DFT results

compound & space group & case & method & remark & result \\
\hline
trigonal HfTa$_2$NbN$_4$ & #156 & - & SCAN & - & average DOS within approximately ±0.2 eV of the Fermi level 0.389 states/eV per atom \\
cubic TiN (titanium(III) nitride) & #225 & on the lattice of HfN & PBE+SOC & - & average DOS within approximately ±0.2 eV of the Fermi level 0.544 states/eV per atom; average v$_F$ 5.769 10⁵ m/s \\
Li2InSb & P4/mmm & +2.4% biaxial strain in the (001) plane & SCAN & - & average DOS within approximately ±0.2 eV of the Fermi level 0.284 states/eV per atom \\
Co2AgAu & P-6m2 & +2.25% uniaxial strain along [1-100] & r2SCAN & - & average DOS within approximately ±0.2 eV of the Fermi level 0.647 states/eV per atom; spin polarization around the Fermi energy -57.50 %; maximum spin magnetic moment on a single atom 2.049 Bohr magnetons \\
hexagonal TaWS$_2$Se$_2$ & #187 & +1.6% uniaxial strain along [11-20] & LDA & - & average DOS within approximately ±0.2 eV of the Fermi level 0.445 states/eV per atom \\
orthorhombic NbWV$_2$Si$_4$ & #25 & - & PBEsol & - & average DOS within approximately ±0.2 eV of the Fermi level 0.571 states/eV per atom \\
monoclinic Ag$_3$Cu$_3$Sn$_2$ & #6 & +2% biaxial strain in the (001) plane, other dimensions held & PBE+D3 & - & average DOS within approximately ±0.2 eV of the Fermi level 0.273 states/eV per atom \\
Sn3Ge6Si & R3m & - & rSCAN & doubtful & average DOS within approximately ±0.2 eV of the Fermi level 0.028 states/eV per atom \\
tetragonal NbMoRu$_2$ & #123 & -0.75% biaxial strain in the (100) plane & PBE & - & average DOS within approximately ±0.2 eV of the Fermi level 1.089 states/eV per atom \\
hexagonal NbSSe & #187 & +1.5% uniaxial strain along [1-100] & r2SCAN & doubtful: the differences between the cells may be largely numerical noise or rounding & average DOS within approximately ±0.2 eV of the Fermi level 0.874 states/eV per atom \\
trigonal MoVS$_2$Se$_2$ & #156 & +3% biaxial strain in the (0001) plane & PBE+D3(BJ) & doubtful: the average over energy may be far from the value at the Fermi level itself, and can even change the other way & average DOS within approximately ±0.2 eV of the Fermi level 0.300 states/eV per atom; spin polarization around the Fermi energy -55.88 % \\
Nb2CN & P3m1 & - & PBE & - & average DOS within approximately ±0.2 eV of the Fermi level 0.684 states/eV per atom \\
cubic WMn & #221 & - & r2SCAN & not the ground state & average DOS within approximately ±0.2 eV of the Fermi level 0.964 states/eV per atom; average v$_F$ 4.326 10⁵ m/s; spin polarization around the Fermi energy 60.29 %; maximum spin magnetic moment on a single atom 1.962 Bohr magnetons \\
orthorhombic CoNiSi$_2$ & #25 & - & PBEsol & - & average DOS within approximately ±0.2 eV of the Fermi level 0.394 states/eV per atom; average v$_F$ 3.734 10⁵ m/s; spin polarization around the Fermi energy -27.62 %; maximum spin magnetic moment on a single atom 0.327 Bohr magnetons \\
trigonal SbTaAs$_2$Cl$_2$ & #156 & at 4 GPa & r2SCAN & - & average DOS within approximately ±0.2 eV of the Fermi level 0.728 states/eV per atom \\
orthorhombic NbAl$_3$ (niobium trialuminide) & #65 & - & PBEsol & - & average DOS within approximately ±0.2 eV of the Fermi level 0.515 states/eV per atom; average v$_F$ 5.220 10⁵ m/s \\
tetragonal Hf$_4$CSb$_4$ & #139 & - & PBEsol & - & average DOS within approximately ±0.2 eV of the Fermi level 0.873 states/eV per atom \\
rhombohedral ZrTiNb$_2$N$_4$ & #160 & +1% biaxial strain in the (0001) plane & optB88-vdW & - & average DOS within approximately ±0.2 eV of the Fermi level 0.406 states/eV per atom \\
Pt3Zn3SnSb & Pmm2 & -0.75% biaxial strain in the (100) plane & PBE & - & average DOS within approximately ±0.2 eV of the Fermi level 0.302 states/eV per atom; strain-induced change in total energy 0.836 meV/atom; average in-plane normal stress (+ tensile, − compressive) -0.982 GPa \\
rhombohedral SiGe$_2$C & #160 & - & rev-vdW-DF2 & - & average DOS within approximately ±0.2 eV of the Fermi level 0.271 states/eV per atom; average v$_F$ 7.974 10⁵ m/s \\
hexagonal Ru$_2$IrNi & #187 & - & LDA & - & average DOS within approximately ±0.2 eV of the Fermi level 0.999 states/eV per atom \\
orthorhombic Si$_3$C$_2$ & #44 & - & rev-vdW-DF2 & - & average DOS within approximately ±0.2 eV of the Fermi level 0.137 states/eV per atom \\
orthorhombic Ru$_3$Ni & #47 & +2% biaxial strain in the (001) plane & LAK & - & average DOS within approximately ±0.2 eV of the Fermi level 1.139 states/eV per atom; average v$_F$ 3.997 10⁵ m/s \\
Ti2HfCN2 & P3m1 & -1% biaxial strain in the (0001) plane & vdW-DF2 & - & average DOS within approximately ±0.2 eV of the Fermi level 0.411 states/eV per atom; strain-induced change in total energy 3.379 meV/atom; average in-plane normal stress (+ tensile, − compressive) -4.916 GPa \\
tetragonal LuGaN$_2$ & #123 & - & PBEsol & doubtful & average DOS within approximately ±0.2 eV of the Fermi level 0.081 states/eV per atom \\
monoclinic Ni$_3$Sn$_4$ & #12 & - & r2SCAN & - & average DOS within approximately ±0.2 eV of the Fermi level 0.391 states/eV per atom \\
half-Heusler MgNiBi & #216 & - & PBE & - & average DOS within approximately ±0.2 eV of the Fermi level 0.484 states/eV per atom; average v$_F$ 6.714 10⁵ m/s \\
C15 LuNi$_2$ & - & +1.6% uniaxial strain along [001], other dimensions held & r2SCAN & - & average DOS within approximately ±0.2 eV of the Fermi level 0.633 states/eV per atom \\
trigonal ZrTe$_2$ (zirconium(IV) telluride) & #164 & - & r2SCAN+rVV10 & - & average DOS within approximately ±0.2 eV of the Fermi level 0.207 states/eV per atom; average v$_F$ 4.002 10⁵ m/s \\
monoclinic BaSb$_2$ & #11 & +3% biaxial strain in the (001) plane & SCAN & - & average DOS within approximately ±0.2 eV of the Fermi level 0.150 states/eV per atom \\
cubic AgAu$_2$In & #216 & - & revPBE & - & average DOS within approximately ±0.2 eV of the Fermi level 0.266 states/eV per atom; average v$_F$ 13.35 10⁵ m/s \\
damiaoite (PtIn$_2$) & - & at 4 GPa & PBEsol & - & average DOS within approximately ±0.2 eV of the Fermi level 0.367 states/eV per atom; average v$_F$ 11.68 10⁵ m/s \\